* Ca2MgZn6 [P-3m1]: r2SCAN (remark: metallic, and in good metals electrons carry most of the heat) B/G 3.11, vl 4.00 km s⁻¹, transverse acoustic velocity 1.90 km s⁻¹, average sound velocity 2.13 km s⁻¹, Debye temperature 236 K, minimum lattice contribution to the thermal conductivity 0.60 W m-1 K-1